DFT results

Calculations on diamond (Fd-3m) with 1.56% of the C atoms replaced by In (2.8×10²¹ cm⁻³) (periodic dopants in charge state q = 0, undoped lattice parameters from r2SCAN, w/o SOC) with r²SCAN (remark: not checked against measurements; the valence band edge is ill-defined) yield a calculated mean energy of the lowest minority-spin impurity band in the gap (above the valence band edge) of 0.50 eV, a calculated bottom of the lowest minority-spin impurity band in the gap (above the valence band edge) of 0.24 eV, a calculated top of the lowest minority-spin impurity band in the gap (above the valence band edge) of 1.29 eV, a filling of the lowest minority-spin impurity band in the gap of 97 %, a share on In of the lowest minority-spin impurity band in the gap of 28 % and a share on In's neighbors of the lowest minority-spin impurity band in the gap of 38 %.